First-principles data

Fe3CoPt8 (P2/m) was studied in EAM (force field) (remark: not the ground state), where its GH equals 73.52 GPa and its Hill Young's modulus EH equals 201.5 GPa.